Calculated properties

When an O vacancy holding one H (charge -1; with two electrons trapped on metals) in amorphous indium gallium zinc oxide with an atomic ratio of In:Ga:Zn = 5:1:3 is calculated with r²SCAN (remark: not checked against measurements; a learned potential made the glass; without the cell's charged background, about 0.2 eV higher per unit of positive charge; with the core hole its sign may differ; most sites may ionize in a larger cell; most sites are probably less stable than at charge +1), the site-averaged initial-state chemical shift of the O 1s binding energy (mean for neighbouring O atoms up to 4 Å from the defect, relative to their own defect-free values, 18 defect sites) is -0.10 eV, the minimum over 18 defect sites of the mean initial-state O 1s core-level binding-energy shift of O atoms within 4 Å of the defect, relative to the same atoms without the defect is -0.27 eV and the O 1s core-level shift ΔEB in the initial-state approximation, averaged over all O within 4 Å of the defect and referenced to those atoms without the defect (highest value among 18 sites) is 0.07 eV.

When Co_Ru in ruthenium monosilicide (Pm-3m, No. 221) is calculated with RPBE on r2SCAN geometries (remark: not checked against measurements; a structure wasn't relaxed in its final electronic state), the defect formation energy of dissolved Co, chemical potentials fixed by bulk Co and bulk Ru is 0.89 eV.

We ran DD-r2SCAN on the (Ge_Si + Ge_Si) complex in β-silicon nitride (net spin 1 μB at charge -1 and 0 μB at charge -2, in a metastable form at charge -2) (remark: one charge is never the lowest (negative U); such values missed their lab check) and found that its vertical photoionisation energy for electron release from charge state -2 is 2.74 eV and its vertical optical emission energy, defect to valence band, charge -2 before capture is 4.21 eV.

When an O vacancy with added H and F near the interface of GeO2 on Ge(001) (0.4 Å into the amorphous GeO2 from interface 1) is calculated with r²SCAN (remark: one site in one model; shallow levels aren't counted), the charge state of lowest formation energy over the whole Ge band gap is 0.00 e.

When the band of the bend of OH bonded to Si (mixed with the bend of OH bonded to Ru and Si; Si-O stretch of OH bonded to Si; the higher in wavenumber of 2 such; one mode per cell) at the reacting site before the step O-H* + O-Ru(C5H5)* → (O)2Ru* + CpH (earlier: RuCp2 binds at O-H and loses Cp as CpH) on a-SiO2 terminated by OH at an areal density of 4.1 nm⁻² (1.5 nm² cell) is calculated with GGA-PBEsol (remark: not checked against measurements; one small patch, and a learned potential made the glass; rough, from few k-points), the infrared intensity per cell, sum of the two in-plane polarizations is 63 km/mol.

We ran HSE on interstitial H near the interface of SiO2 on Ge(001) (7.2 Å into the Ge from interface 2, bonded to 2 Ge at charge +1, bonded to 1 Ge at charge -1) (remark: one site in one model; a metastable level; this method missed its lab check; includes rebonding) and found that its offset ΔQ of the potential energy minima in the configuration coordinate diagram, 0/-1 is 9.4 amu^½ Å.

When gaseous Y(C12H24N3)3 (C12H24N3 has SMILES CC(C)N=C([N-]C(C)C)N1CCCCC1) (from the crystal with space group P-1, 2 formula units per primitive cell, hypothetical packing copied from the Ce analogue) is calculated with rev-vdW-DF2, the μ is 0.18 D and the d_avg(Y–N) is 2.378 Å.

We ran r2SCAN on HSE06 geometries on Ta_i in alpha-alumina (charge +2, spin 1/2, about Ci symmetry, nucleus: Al with 6 O at 1.77 to 2.22 Å, 2.33 Å from the atom with the most spin, mean of 2 alike) (remark: this charge is never the stable one) and found that its aluminum-27 nuclear quadrupole coupling eQV_zz/h is -11.3 MHz and its atomic spin population (Voronoi partitioning) is 0.005 electrons.

We ran GGA-PBEsol on an ordered alloy with In on 1 of 16 Ru sites in Ru (P63/mmc) (neutral Ru15In cell of symmetry P-6m2) and found that its lattice constant a_avg expressed for the parent unit cell is 2.712 Å and its average lattice parameter c referred to the host unit cell is 4.299 Å.

We ran PBEsol on HSE06 geometries on Ta_Hf in polar orthorhombic hafnium oxide (Pca2_1, No. 29) (charge 0, spin 1/2, about C1 symmetry, nucleus: O with 3 Hf at 2.03 to 2.14 Å, 3.47 Å from the atom with the most spin) (remark: the electron may be partly the host's own) and found that its isotropic ¹⁷O hyperfine constant A_iso is -8.04 MHz, its ¹⁷O dipolar hyperfine coupling T (A∥ = a_iso + 2T) is -0.96 MHz, its e²qQ/h for ¹⁷O is 1.54 MHz and its atomic spin population (Voronoi partitioning) is 0.013 electrons.

We ran r²SCAN on Si on Ga's site next to Zn on Ga's site in zinc-blende GaAs (F-43m) (charge 0, Cs symmetry, local vibrational mode: the 3rd highest of 3) and found that its kinetic energy distribution (KED) fraction for the Si atom in the defect is 0.81, its kinetic energy distribution (KED) fraction for the more strongly contributing of 2 As atoms located 2.40 Å from the defect Si is 0.08, its fraction of the mode's kinetic energy on an As atom 2.40 Å from the defect's Si (smaller fraction of 2 such atoms) is 0.07 and its angle between ⟨110⟩ and the displacement of the defect Si atom is 1 degrees.

When an O atom (bonded to 3 In and 1 Ga; 2.59 Å from the defect) at an O vacancy (charge 0; the missing O was bonded to 2 In and 2 Ga; nearest metals In at 1.8 Å, Ga at 1.8 Å, In at 2.1 Å, Ga at 2.3 Å and Ga at 3.7 Å) in amorphous ternary oxide containing indium and gallium in a mole ratio of 2 to 1 is calculated with HSE06 on r2SCAN geometries (remark: such values missed their lab check; a learned potential made the glass), the nuclear quadrupole coupling constant C_Q of ¹⁷O is 4.15 MHz.